Relaxed structures from a DFT study of vanadium (V, which isn't a vacancy) on Si's site in SiC (F-43m)

They can include metastable forms and reference structures, such as a clean host or a free molecule. Learned potentials proposed many of the starting structures, and made any amorphous part.

A periodic cell (C128Si127V, charge +1), relaxed in DD-r2SCAN (15.3% exact exchange):
256
Lattice="-8.6887 8.6887 8.6887 8.6887 -8.6887 8.6887 8.6887 8.6887 -8.6887" pbc="T T T"
C 7.602 7.603 -7.602
Si 8.686 6.519 -6.516
C 7.601 5.432 -5.429
C 5.43 7.603 -5.43
Si 8.686 4.347 -4.342
Si 6.515 6.517 -4.347
C 7.601 3.26 -3.257
C 11.946 3.26 -3.256
C 5.429 5.43 -3.259
C 9.773 5.432 -3.257
C 7.603 7.603 -3.259
C 5.432 9.777 -3.263
C 3.258 11.948 -3.259
Si 8.686 2.173 -2.17
Si 13.032 2.173 -2.17
Si 6.515 4.341 -2.171
Si 10.86 4.346 -2.17
Si 4.324 6.5 -2.189
Si 8.691 6.517 -2.171
Si 6.533 8.708 -2.189
Si 4.363 10.878 -2.189
Si 2.173 13.036 -2.171
C 3.258 1.086 -1.086
C 7.602 1.086 -1.086
C 11.946 1.086 -1.086
C 5.43 3.258 -1.086
C 9.774 3.258 -1.086
C 3.255 5.425 -1.088
C 7.603 5.43 -1.085
C 5.446 7.587 -1.102
C 3.242 9.791 -1.102
C 1.085 11.948 -1.085
Si -0.001 0 0
Si 4.344 0 0
Si 8.688 0 0
Si 13.032 0 0
Si 2.171 2.17 -0.001
Si 6.516 2.17 0.001
Si 10.861 2.172 0.001
Si 4.344 4.337 0
Si 8.692 4.341 0.004
Si 2.155 6.5 -0.019
Si 6.533 6.5 0.02
V 4.344 8.689 0
Si 2.155 10.878 0.02
Si -0.004 13.037 0.004
C 3.258 -1.086 1.086
C 7.602 -1.086 1.086
C 11.946 -1.086 1.086
C 1.086 1.086 1.086
C 5.43 1.086 1.086
C 9.775 1.086 1.086
C 14.119 1.086 1.086
C -1.087 3.258 1.086
C 3.258 3.258 1.086
C 7.603 3.257 1.087
C 11.947 3.258 1.086
C 1.085 5.43 1.086
C 5.432 5.425 1.089
C 9.776 5.429 1.087
C -1.087 7.603 1.086
C 3.242 7.587 1.102
C 7.607 7.6 1.089
C 1.081 9.777 1.088
C 5.446 9.791 1.102
C -1.088 11.948 1.087
C 3.255 11.952 1.088
C 1.084 14.121 1.087
Si 4.343 -2.17 2.173
Si 2.172 0.001 2.172
Si 6.515 -0.001 2.172
Si 10.86 -0.001 2.17
Si 15.205 0.001 2.17
Si 0.001 2.173 2.17
Si 4.345 2.17 2.173
Si 8.69 2.17 2.173
Si 13.033 2.173 2.17
Si 2.173 4.341 2.171
Si 6.522 4.336 2.178
Si 10.863 4.343 2.173
Si -0.003 6.517 2.171
Si 4.363 6.5 2.189
Si 8.697 6.511 2.178
Si 2.155 8.708 2.189
Si 6.533 8.669 2.189
Si -0.009 10.866 2.178
Si 4.324 10.878 2.189
Si 2.166 13.042 2.178
C 3.257 -3.257 3.26
C 1.085 -1.086 3.259
C 5.429 -1.086 3.258
C 9.773 -1.087 3.257
C -1.085 1.087 3.257
C 3.258 1.086 3.258
C 7.602 1.086 3.259
C 11.947 1.086 3.258
C -3.258 3.26 3.257
C 1.087 3.26 3.257
C 5.431 3.257 3.26
C 9.775 3.257 3.26
C -1.085 5.432 3.257
C 3.258 5.43 3.259
C 7.604 5.429 3.26
C -3.259 7.603 3.258
C 1.085 7.603 3.259
C 5.432 7.6 3.264
C -1.088 9.776 3.26
C 3.255 9.777 3.264
C -3.259 11.947 3.259
C 1.084 11.949 3.26
Si 4.34 -4.34 4.348
Si 2.171 -2.17 4.346
Si 6.514 -2.173 4.343
Si 10.855 -2.178 4.336
Si 0.003 0.003 4.341
Si 4.344 0 4.344
Si 8.684 -0.003 4.341
Si 13.032 0 4.337
Si -2.167 2.178 4.336
Si 2.174 2.173 4.343
Si 6.517 2.17 4.346
Si 10.861 2.171 4.342
Si -4.341 4.348 4.341
Si 0.002 4.347 4.342
Si 4.347 4.341 4.348
Si 8.691 4.342 4.347
Si -2.172 6.519 4.343
Si 2.173 6.517 4.347
Si -4.345 8.689 4.345
Si -0.004 8.692 4.348
Si -2.175 10.861 4.346
Si 6.515 10.86 4.347
Si 6.522 6.511 4.353
Si 4.344 8.689 4.352
Si 2.166 10.866 4.353
C 5.43 -3.258 5.43
C 9.773 -3.26 5.429
C 3.258 -1.086 5.431
C 7.6 -1.087 5.429
C 11.944 -1.088 5.426
C 1.087 1.087 5.429
C 5.43 1.086 5.431
C 9.773 1.085 5.43
C -1.085 3.26 5.429
C 3.258 3.258 5.43
C 7.603 3.257 5.432
C -3.258 5.432 5.429
C 1.087 5.432 5.429
C 5.431 5.429 5.432
C 9.775 5.429 5.432
C -5.431 7.603 5.431
C -1.086 7.603 5.43
C 3.258 7.603 5.431
C 7.603 7.602 5.432
C -3.259 9.775 5.431
C 1.084 9.776 5.432
C 5.43 9.775 5.431
Si 10.855 -4.353 6.511
Si 6.514 -4.346 6.516
Si 4.343 -2.172 6.517
Si 8.68 -2.178 6.511
Si 2.174 0.001 6.516
Si 6.514 -0.001 6.516
Si 10.843 -0.019 6.5
Si 0.008 2.178 6.511
Si 4.344 2.172 6.517
Si 8.685 2.171 6.518
Si 2.174 4.346 6.516
Si 6.517 4.343 6.519
Si -2.167 4.353 6.511
Si -4.344 6.519 6.516
Si 0.001 6.519 6.516
Si 4.345 6.516 6.519
Si 8.69 6.516 6.519
Si -6.517 8.688 6.517
Si -2.173 8.689 6.517
Si 2.171 8.689 6.519
Si 6.516 8.688 6.519
Si -4.346 10.859 6.516
C 7.602 -7.603 7.603
C 5.429 -5.431 7.603
C 9.773 -5.432 7.602
C 3.258 -3.258 7.603
C 7.6 -3.26 7.602
C 1.086 -1.086 7.603
C 5.43 -1.086 7.603
C 9.769 -1.088 7.601
C -1.082 1.088 7.601
C 3.258 1.086 7.603
C 7.602 1.086 7.603
C -3.257 3.263 7.601
C 1.087 3.26 7.602
C 5.43 3.258 7.603
C -5.431 5.431 7.603
C -1.085 5.432 7.602
C 3.258 5.431 7.603
C 7.602 5.43 7.603
C -7.603 7.603 7.603
C -3.259 7.603 7.603
C 1.086 7.603 7.603
C 5.43 7.603 7.603
Si 6.515 -6.517 8.688
Si 4.344 -4.344 8.689
Si 8.684 -4.348 8.685
Si 2.174 -2.173 8.69
Si 6.514 -2.173 8.688
Si 0.007 0 8.689
Si 4.344 0 8.689
Si 8.681 0 8.689
Si -2.156 2.189 8.669
Si 2.174 2.173 8.688
Si 6.514 2.173 8.69
Si 0.003 4.348 8.685
Si 4.344 4.344 8.689
Si -4.345 4.352 8.689
Si -6.517 6.519 8.69
Si -2.172 6.519 8.688
Si 2.172 6.517 8.688
Si 6.515 6.517 8.689
C 5.43 -3.258 9.775
C 3.258 -1.086 9.775
C 1.086 1.086 9.775
C 5.43 1.086 9.775
C -1.086 3.259 9.774
C 3.258 3.258 9.775
C -3.259 5.431 9.775
C 1.085 5.43 9.775
C 5.429 5.431 9.775
Si 6.517 -4.343 10.859
Si 4.344 -2.172 10.861
Si 2.174 -0.001 10.861
Si 6.514 0.001 10.861
Si 0.002 2.171 10.86
Si 4.343 2.172 10.861
Si -2.174 4.347 10.86
Si 2.171 4.343 10.859
Si 6.514 4.346 10.862
Si -0.002 6.516 10.859
Si 4.343 6.516 10.859
C 3.258 -3.258 11.947
C 1.087 -1.087 11.948
C -1.086 1.085 11.948
C 3.258 1.086 11.947
C -3.259 3.259 11.948
C 1.084 3.257 11.946
C -1.088 5.429 11.946
C 3.257 5.429 11.945
Si 2.174 -2.173 13.035
Si 0.003 -0.003 13.037
Si 2.171 2.17 13.032
Si -0.003 4.342 13.031
Si 4.34 4.341 13.029
C 1.085 1.086 14.119
C -1.088 3.257 14.118
C 3.257 3.257 14.118
Si -0.002 2.17 15.205

A periodic cell (C128Si127V, net moment 1 μB), relaxed in DD-r2SCAN (15.3% exact exchange):
256
Lattice="-8.6887 8.6887 8.6887 8.6887 -8.6887 8.6887 8.6887 8.6887 -8.6887" pbc="T T T"
Si 8.687 6.513 -6.512
C 7.6 5.427 -5.426
C 5.428 11.947 -5.43
Si 4.343 4.344 -4.344
Si 8.688 4.343 -4.343
Si 6.512 6.517 -4.343
C 3.258 3.258 -3.258
C 7.602 3.258 -3.257
C 11.943 3.26 -3.259
C 5.429 5.43 -3.257
C 9.773 5.431 -3.258
C 3.253 7.603 -3.254
C 7.601 7.603 -3.259
C 5.428 9.775 -3.257
C 3.258 11.946 -3.258
Si 4.349 2.174 -2.174
Si 8.688 2.172 -2.172
Si 13.027 2.174 -2.173
Si 2.172 4.345 -2.173
Si 6.517 4.346 -2.172
Si 10.858 4.345 -2.172
Si 4.343 6.517 -2.171
Si 8.687 6.518 -2.173
Si 2.169 8.689 -2.169
Si 6.515 8.689 -2.172
Si 4.344 10.861 -2.171
Si 2.174 13.032 -2.171
C 3.266 1.089 -1.089
C 7.602 1.086 -1.086
C 11.943 1.086 -1.086
C 16.229 1.124 -1.123
C 1.086 3.259 -1.086
C 5.433 3.261 -1.087
C 9.773 3.259 -1.086
C 14.104 3.269 -1.085
C 3.258 5.431 -1.086
C 7.602 5.432 -1.086
C 1.084 7.602 -1.084
C 5.43 7.603 -1.086
C 3.257 9.775 -1.085
C 1.085 11.948 -1.085
V -0.001 0 0
Si 4.347 0 0
Si 8.687 0 0
Si 13.028 0 0
Si 2.188 2.185 -0.003
Si 6.517 2.173 0
Si 10.858 2.173 0.001
Si 15.187 2.185 0.004
Si -0.001 4.343 0
Si 8.687 4.346 0.001
Si 13.024 4.35 0.001
Si 4.351 4.35 0
Si 2.171 6.516 0
Si 6.517 6.519 0
Si -0.001 8.689 0
Si 4.343 8.689 0
Si 2.171 10.861 0.001
Si -0.001 13.034 0
C 3.266 -1.089 1.09
C 7.602 -1.086 1.087
C 11.943 -1.086 1.087
C 16.23 -1.124 1.124
C 1.146 1.124 1.124
C 5.432 1.086 1.087
C 9.773 1.086 1.087
C 14.109 1.089 1.09
C -1.088 3.259 1.087
C 3.271 3.269 1.086
C 7.602 3.259 1.087
C 11.942 3.261 1.088
C 1.085 5.429 1.086
C 5.434 5.434 1.086
C 9.773 5.432 1.087
C -1.086 7.602 1.085
C 3.257 7.602 1.086
C 7.602 7.604 1.087
C 1.084 9.775 1.085
C 5.43 9.774 1.087
C -1.088 11.948 1.086
C 3.258 11.947 1.087
C 1.086 14.119 1.087
Si 4.349 -2.174 2.175
Si 8.688 -2.172 2.173
Si 13.027 -2.174 2.174
Si 2.188 -0.003 2.186
Si 6.517 0 2.173
Si 10.858 0 2.173
Si 15.187 0.003 2.186
Si -0.001 2.176 2.176
Si 4.348 2.174 2.174
Si 8.687 2.172 2.173
Si 13.026 2.174 2.175
Si -2.174 4.345 2.174
Si 2.174 4.345 2.172
Si 6.517 4.345 2.173
Si 10.858 4.346 2.173
Si -0.001 6.516 2.172
Si 4.344 6.517 2.172
Si 8.688 6.518 2.174
Si -2.171 8.689 2.17
Si 2.169 8.688 2.17
Si 6.515 8.688 2.173
Si -0.001 10.862 2.172
Si 4.343 10.86 2.172
Si 2.172 13.032 2.174
C 3.258 -3.258 3.259
C 7.602 -3.258 3.258
C 11.943 -3.26 3.26
C 1.086 -1.087 3.259
C 5.433 -1.087 3.261
C 9.773 -1.086 3.259
C 14.104 -1.086 3.269
C -1.088 1.087 3.259
C 3.271 1.086 3.269
C 7.602 1.086 3.259
C 11.942 1.087 3.261
C 1.087 3.262 3.262
C 5.432 3.26 3.26
C 9.773 3.258 3.258
C -1.087 5.43 3.258
C 3.258 5.431 3.259
C 7.602 5.431 3.259
C -3.255 7.603 3.255
C 1.084 7.602 3.257
C 5.428 7.602 3.258
C -1.086 9.775 3.257
C 3.253 9.775 3.255
C 7.601 9.774 3.26
C -3.26 11.946 3.259
C 1.085 11.947 3.258
C 5.429 11.947 3.258
Si 4.343 -4.344 4.345
Si 8.688 -4.343 4.344
Si 2.172 -2.173 4.346
Si 6.517 -2.173 4.346
Si 10.858 -2.172 4.346
Si -0.001 0 4.344
Si 8.687 0 4.346
Si -2.174 2.173 4.346
Si 2.174 2.171 4.345
Si 6.517 2.172 4.346
Si 10.858 2.173 4.346
Si -4.345 4.344 4.345
Si -0.001 4.346 4.346
Si 4.343 4.344 4.345
Si 8.687 4.343 4.344
Si -2.172 6.517 4.344
Si 2.169 6.516 4.343
Si 6.514 6.515 4.344
Si -4.338 8.69 4.339
Si -0.001 8.689 4.344
Si 4.336 8.688 4.339
Si -2.171 10.861 4.344
Si 2.17 10.861 4.344
Si 6.512 10.86 4.344
Si 4.351 -0.001 4.35
Si 13.024 0.001 4.35
C 7.6 -5.427 5.427
C 5.429 -3.258 5.431
C 9.773 -3.258 5.431
C 3.258 -1.086 5.431
C 7.602 -1.087 5.433
C 1.085 1.086 5.429
C 5.434 1.086 5.435
C 9.773 1.087 5.433
C -1.087 3.258 5.431
C 3.258 3.258 5.431
C 7.602 3.258 5.431
C -3.257 5.429 5.43
C 1.084 5.431 5.431
C 5.428 5.43 5.431
C 9.775 5.427 5.427
C -5.418 7.603 5.421
C -1.087 7.603 5.43
C 3.253 7.602 5.429
C 7.6 7.602 5.431
C -3.256 9.776 5.429
C 1.084 9.775 5.43
C 5.415 9.774 5.421
Si 8.687 -6.513 6.513
Si 6.512 -4.344 6.518
Si 4.343 -2.172 6.518
Si 8.687 -2.173 6.518
Si 2.171 0 6.516
Si 6.517 0 6.519
Si -0.001 2.171 6.516
Si 4.344 2.171 6.517
Si 8.688 2.173 6.518
Si -2.172 4.343 6.517
Si 2.169 4.343 6.516
Si 6.514 4.343 6.516
Si -4.341 6.515 6.516
Si -0.001 6.517 6.517
Si 4.337 6.514 6.515
Si 8.688 6.513 6.513
Si -6.5 8.692 6.504
Si -2.172 8.689 6.516
Si 2.17 8.688 6.516
Si 6.498 8.685 6.504
C 3.253 -3.254 7.603
C 7.601 -3.26 7.604
C 1.084 -1.085 7.602
C 5.43 -1.086 7.604
C -1.086 1.085 7.602
C 3.257 1.086 7.603
C 7.602 1.087 7.604
C -3.255 3.254 7.603
C 1.084 3.257 7.602
C 5.428 3.258 7.603
C -5.418 5.42 7.603
C -1.087 5.43 7.603
C 3.253 5.428 7.602
C 7.6 5.43 7.602
C -7.543 7.565 7.565
C -3.257 7.602 7.603
C 1.084 7.603 7.603
C 5.42 7.599 7.6
Si 2.169 -2.17 8.689
Si 6.515 -2.173 8.689
Si -0.001 0 8.689
Si 4.343 0 8.689
Si -2.171 2.17 8.689
Si 2.169 2.17 8.689
Si 6.515 2.173 8.689
Si -4.338 4.339 8.69
Si -0.001 4.343 8.689
Si 4.336 4.339 8.688
Si -6.5 6.503 8.693
Si -2.172 6.516 8.689
Si 2.17 6.516 8.689
Si 6.498 6.503 8.686
C 5.428 -3.258 9.775
C 3.257 -1.086 9.776
C 1.084 1.085 9.776
C 5.43 1.086 9.775
C -1.086 3.257 9.776
C 3.253 3.254 9.775
C -3.256 5.428 9.776
C 1.084 5.43 9.775
C 5.415 5.42 9.775
Si 4.344 -2.171 10.861
Si 2.171 0 10.862
Si -0.001 2.171 10.862
Si 4.343 2.172 10.861
Si -2.171 4.343 10.862
Si 2.17 4.343 10.861
Si 6.512 4.344 10.861
C 3.258 -3.258 11.947
C 1.085 -1.086 11.949
C 3.258 1.086 11.947
C 1.085 3.258 11.948
Si 2.174 -2.171 13.033
Si -0.001 0 13.035
Si 2.172 2.173 13.032
C 1.086 1.087 14.119

A periodic cell (C128Si127V, charge -1, net moment 2 μB), relaxed in DD-r2SCAN (15.3% exact exchange):
256
Lattice="-8.6887 8.6887 8.6887 8.6887 -8.6887 8.6887 8.6887 8.6887 -8.6887" pbc="T T T"
C 7.523 7.524 -7.524
Si 8.672 6.509 -6.508
Si 6.508 8.674 -6.508
C 7.6 5.411 -5.41
C 5.41 7.601 -5.411
Si 4.341 4.342 -4.341
Si 8.686 4.338 -4.337
Si 6.512 6.513 -4.343
Si 4.336 8.687 -4.337
C 3.256 3.257 -3.257
C 7.602 3.252 -3.251
C 11.942 3.261 -3.26
C 5.427 5.428 -3.254
C 9.773 5.43 -3.257
C 3.251 7.603 -3.251
C 7.601 7.602 -3.258
C 5.429 9.774 -3.257
C 3.26 11.943 -3.26
Si 4.34 2.17 -2.169
Si 8.687 2.169 -2.169
Si 13.031 2.176 -2.175
Si 2.168 4.341 -2.169
Si 6.515 4.342 -2.17
Si 10.858 4.346 -2.172
Si 4.341 6.516 -2.17
Si 8.687 6.517 -2.174
Si 2.168 8.688 -2.169
Si 6.516 8.688 -2.174
Si 4.345 10.86 -2.172
Si 2.174 13.032 -2.175
C 3.258 1.087 -1.086
C 7.601 1.084 -1.084
C 11.946 1.087 -1.086
C 1.086 3.259 -1.086
C 5.43 3.259 -1.085
C 9.774 3.258 -1.085
C 3.258 5.432 -1.085
C 7.602 5.431 -1.086
C 1.083 7.602 -1.084
C 5.43 7.603 -1.086
C 3.257 9.775 -1.085
C 1.085 11.948 -1.086
V -0.001 0 0.001
Si 4.337 0 0.001
Si 8.687 0 0.001
Si 13.038 0 0.001
Si 2.179 2.18 0.016
Si 6.513 2.172 0.001
Si 10.862 2.171 0
Si -0.001 4.338 0.001
Si 8.687 4.344 0.001
Si 4.35 4.351 0.002
Si 2.17 6.514 0.001
Si 6.518 6.519 0.001
Si -0.001 8.689 0.001
Si 4.343 8.689 0.001
Si 2.17 10.863 0
Si -0.001 13.04 0.001
C 3.258 -1.087 1.087
C 7.601 -1.084 1.085
C 11.946 -1.087 1.087
C 5.429 1.087 1.087
C 9.774 1.084 1.085
C 14.117 1.087 1.087
C -1.088 3.259 1.087
C 3.276 3.278 1.088
C 7.601 3.258 1.086
C 11.945 3.259 1.086
C 1.085 5.43 1.087
C 5.436 5.437 1.086
C 9.773 5.431 1.087
C -1.086 7.602 1.085
C 3.257 7.602 1.086
C 7.603 7.604 1.087
C 1.083 9.775 1.085
C 5.43 9.774 1.087
C -1.088 11.948 1.087
C 3.258 11.946 1.086
C 1.086 14.118 1.087
C 1.163 1.164 1.165
Si 4.34 -2.17 2.17
Si 8.687 -2.169 2.17
Si 13.031 -2.176 2.176
Si 2.179 0.015 2.18
Si 6.513 0.001 2.172
Si 10.862 -0.001 2.172
Si 0.014 2.18 2.18
Si 4.344 2.176 2.176
Si 8.688 2.169 2.17
Si 13.035 2.17 2.17
Si -2.171 4.341 2.17
Si 2.174 4.346 2.176
Si 6.517 4.346 2.173
Si 10.86 4.342 2.171
Si -0.001 6.514 2.172
Si 4.345 6.518 2.173
Si 8.688 6.517 2.175
Si -2.17 8.688 2.17
Si 2.168 8.689 2.17
Si 6.516 8.689 2.175
Si -0.002 10.863 2.172
Si 4.341 10.861 2.171
Si -2.177 13.032 2.176
Si 2.168 13.036 2.17
C 3.256 -3.257 3.258
C 7.602 -3.252 3.252
C 11.942 -3.261 3.261
C 1.086 -1.087 3.26
C 5.43 -1.086 3.259
C 9.774 -1.085 3.258
C -1.088 1.087 3.26
C 3.276 1.087 3.278
C 7.601 1.085 3.258
C 11.945 1.086 3.259
C -3.259 3.257 3.258
C 1.086 3.278 3.278
C 5.433 3.261 3.261
C 9.773 3.252 3.252
C -1.087 5.431 3.259
C 3.26 5.434 3.261
C 7.602 5.43 3.258
C -3.253 7.603 3.252
C 1.084 7.602 3.258
C 5.429 7.603 3.258
C -1.087 9.775 3.258
C 3.251 9.774 3.252
C -3.262 11.943 3.261
C 1.085 11.946 3.26
Si 4.341 -4.342 4.343
Si 8.686 -4.338 4.338
Si 2.168 -2.17 4.342
Si 6.515 -2.171 4.343
Si 10.858 -2.173 4.347
Si -0.001 0 4.338
Si 8.687 0 4.345
Si -2.171 2.17 4.342
Si 2.174 2.176 4.346
Si 6.517 2.173 4.347
Si 10.86 2.171 4.343
Si -4.343 4.342 4.343
Si 4.345 4.347 4.347
Si 8.689 4.338 4.338
Si -2.172 6.516 4.343
Si 2.171 6.518 4.347
Si 6.518 6.519 4.348
Si -4.339 8.687 4.338
Si -0.001 8.689 4.345
Si 4.336 8.69 4.338
Si -2.174 10.86 4.347
Si 2.17 10.861 4.343
Si 4.35 0.002 4.352
Si 0.001 4.351 4.352
C 7.6 -5.411 5.412
C 5.427 -3.254 5.428
C 9.773 -3.257 5.43
C 3.258 -1.086 5.432
C 7.602 -1.086 5.431
C 1.085 1.087 5.43
C 5.436 1.086 5.437
C 9.773 1.086 5.431
C -1.087 3.259 5.432
C 3.26 3.261 5.435
C 7.602 3.257 5.43
C -3.256 5.428 5.428
C 1.084 5.437 5.437
C 5.43 5.431 5.432
C 9.775 5.411 5.412
C -5.412 7.601 5.412
C -1.088 7.603 5.431
C 3.256 7.603 5.43
C 7.601 7.602 5.43
C -3.258 9.774 5.43
C 1.085 9.774 5.431
C 5.41 9.776 5.412
Si 8.672 -6.509 6.509
Si 6.512 -4.343 6.514
Si 4.341 -2.171 6.517
Si 8.687 -2.174 6.518
Si 2.17 0.001 6.515
Si 6.518 0 6.52
Si -0.001 2.171 6.515
Si 4.345 2.173 6.518
Si 8.688 2.174 6.518
Si -2.172 4.342 6.517
Si 2.171 4.346 6.518
Si 6.518 4.347 6.52
Si -4.344 6.513 6.514
Si -0.001 6.519 6.52
Si 4.346 6.519 6.52
Si 8.703 6.509 6.509
Si -6.51 8.674 6.509
Si -2.176 8.688 6.518
Si 2.173 8.689 6.518
Si 6.508 8.704 6.509
C 7.523 -7.524 7.525
C -7.525 7.524 7.525
C 5.41 -5.411 7.602
C 3.251 -3.252 7.604
C 7.601 -3.259 7.603
C 1.083 -1.084 7.603
C 5.43 -1.086 7.604
C -1.086 1.084 7.603
C 3.257 1.085 7.603
C 7.603 1.087 7.605
C -3.253 3.252 7.604
C 1.084 3.258 7.603
C 5.429 3.257 7.603
C -5.412 5.411 7.602
C -1.087 5.431 7.604
C 3.256 5.43 7.603
C 7.601 5.429 7.602
C -3.26 7.602 7.603
C 1.085 7.604 7.605
C 5.428 7.602 7.602
Si 6.508 -6.509 8.674
Si 4.336 -4.338 8.687
Si 2.168 -2.169 8.689
Si 6.516 -2.174 8.689
Si -0.001 0 8.689
Si 4.343 0 8.689
Si -2.17 2.169 8.689
Si 2.168 2.169 8.689
Si 6.516 2.174 8.69
Si -4.339 4.338 8.687
Si -0.001 4.344 8.689
Si 4.336 4.338 8.691
Si -6.51 6.509 8.674
Si -2.176 6.517 8.689
Si 2.173 6.517 8.69
Si 6.508 6.509 8.704
C 5.429 -3.257 9.775
C 3.257 -1.085 9.776
C 1.083 1.084 9.776
C 5.43 1.086 9.775
C -1.087 3.258 9.776
C 3.251 3.252 9.775
C -3.258 5.43 9.775
C 1.085 5.431 9.775
C 5.41 5.411 9.777
Si 4.345 -2.173 10.86
Si 2.17 -0.001 10.864
Si -0.002 2.172 10.864
Si 4.341 2.171 10.862
Si -2.174 4.346 10.86
Si 2.17 4.342 10.862
C 3.26 -3.261 11.944
C 1.085 -1.087 11.948
C -1.088 1.087 11.948
C 3.258 1.086 11.946
C -3.262 3.261 11.944
C 1.085 3.259 11.946
Si 2.174 -2.176 13.032
Si -0.001 0 13.04
Si -2.177 2.176 13.032
Si 2.168 2.17 13.036
C 1.086 1.087 14.119
